* Ba2HfOS3 (Immm, orthorhombic), (001) biaxial strain, ε = +0.5%: SCAN0 theoretical Eg (direct) 3.525 eV
* RbLiPtF6 (P-31c): PBEsol (remark: doubtful) harmonic mean of the directional hole effective masses 7.317 mₑ
* beta-KrF2 (P42/mnm), at 1 GPa: r²SCAN+D3(BJ) (remark: doubtful) CBM effective mass 1.00 mₑ
* InAl3P3Sb (Pmm2, orthorhombic), +2% strain along [001], no Poisson relaxation: rev-vdW-DF2 CBM effective mass 0.16 mₑ
* Fe5Si (P-62m, hexagonal): PET-OMat-S (machine-learned potential) lowest optical-branch frequency at the BZ center (negative for an imaginary mode) 181.4 cm^-1
* Sr6SbP5 (P31m): PBEsol (remark: doubtful: the gap is so narrow that the bands may be inverted) harmonic mean of the directional hole effective masses 0.543 mₑ
* RbKLi2Cd2Te4 (C222, orthorhombic): r2SCAN average volume per atom 32 A^3/atom
* Cs2CoF5 (P4/mmm, tetragonal): PBEsol average volume per atom 21 A^3/atom
* LaGa2Sb (P4/mmm): LDA+SOC theoretical band gap 0.0 eV
* VMo3S7Se (Cm, monoclinic), under uniaxial strain of -2% in the [001] direction: r²SCAN+D3(BJ) average volume per atom 18 A^3/atom
* BeZnSi2P4 (Fmm2, orthorhombic): PET-MAD-S 1.6 (machine-learned potential) ΔE relative to the I-4 configuration 17.29 meV per atom
* CrPt6P (P4/mmm, tetragonal): optPBE-vdW density of electronic states g(E) within roughly 0.2 eV on either side of the Fermi level 1.141 states/eV per atom, degree of spin polarisation around EF 35.81 %, maximum local spin moment 2.934 Bohr magnetons
* Sr3TiFe2O9 (P4/mmm), +0.8% uniaxial strain along [110]: r2SCAN lattice constant a 3.878 Å, c 11.55 Å, ρ 5.414 g/cc, average nearest-neighbor distance ⟨dNN⟩ 2.083 Å, minimum first-shell distance around Ti 1.939 Å, d_max from Ti to its first coordination shell 1.962 Å
* RuO4 (C2/c, monoclinic), ε_biax = -3% in the (100) plane, all other strains zero: r²SCAN+D3(BJ) E_strain 5.080 meV per atom, average in-plane normal stress (+ tensile, − compressive) -1.553 GPa
* In3GaPAs3 (R3m), at 4 GPa: HSE06 theoretical Eg (direct) 0.632 eV
* Cd2HgBeTe4 (Cm, monoclinic): GLLB-SC theoretical Eg (direct) 1.202 eV
* Ag2CdSiS4 (I-42m, tetragonal): MN15-L CBM effective mass 0.24 mₑ
* TiWGe (P4/nmm, tetragonal): mBEEF density of electronic states g(E) within roughly 0.2 eV on either side of the Fermi level 0.687 states/eV per atom
* SrCuInS3 (Cmcm, orthorhombic), under uniaxial strain of -0.5% in the [001] direction: HSE06 theoretical band gap 1.6 eV
* Pt4Co4Ga (I4/mmm, tetragonal): r2SCAN density of electronic states g(E) within roughly 0.2 eV on either side of the Fermi level 0.605 states/eV per atom, degree of spin polarisation around EF -55.12 %, maximum local spin moment 2.068 Bohr magnetons, orbital contribution to the magnetic moment of the most magnetic element 0.079 Bohr magnetons
* TiSn3S4Se4 (Pm, monoclinic): rev-vdW-DF2 average volume per atom 24 A^3/atom
* TiSnPtS6 (P3m1, trigonal): RPA@r²SCAN ΔEf -0.9 eV atom⁻¹
* InSc2CSn (P4/mmm, tetragonal): r2SCAN reflectance at 589 nm 52.18 %, index of refraction at 589 nm 3.284, optical constant k at λ = 589 nm 3.019, index of refraction at 193 nm 1.140, optical constant k at λ = 193 nm 1.899
* MgCo2In (P4/mmm, tetragonal): PBEsol lowest optical-branch frequency at the BZ center (negative for an imaginary mode) 89.69 cm^-1